Computed values

Formula & Symmetry & Case & Theory & Remark & Result \\
\hline
alpha-aluminum(III) oxide & - & yttrium–vacancy defect pair (Y$_{Al}$–V$_{O}$), total magnetic moment 0 μB for q = +2 and 1 μB for q = +1, metastable configuration at q = +2 & HSE06 & - & (1+/2+) level relative to the valence band maximum 3.29 eV; (1+/2+) level's depth below the conduction band minimum 4.82 eV \\
monoclinic HfO2 & P21/c & Ba on Hf's site next to Sn on Hf's site, in its lowest form at each charge & r2SCAN & not checked against measurements & (2−/1−) level relative to the valence band maximum 1.11 eV; dε(-1/-2)/dP, referenced to the VBM 14 meV/GPa; linear pressure coefficient of E$_{CBM}$ − ε(-1/-2) -9 meV/GPa \\